At the PBE level, ordered Sn0.5Ge0.5(110) surface (space group F-43m) (8.6 Å slab, dangling bonds saturated with H) shows an ionization potential of 4.55 eV.